According to r2SCAN-D4//ωB97X-D3(BJ), the gas-phase dissociative ionization e⁻ + GeCl(OH)2 → Ge(OH)2⁺ + Cl + 2 e⁻ (remark: not checked against measurements) has a 0 K thermochemical limit for the reaction of 11.59 eV.

At the PBE0-D3(BJ)//ωB97X-D3(BJ) level, the gas-phase dissociative ionization e⁻ + EtSH → CH2CH2SH + H⁺ + 2 e⁻ (parent molecule: ethanethiol) (remark: not checked against measurements) shows a 0 K thermochemical limit for the reaction of 17.74 eV.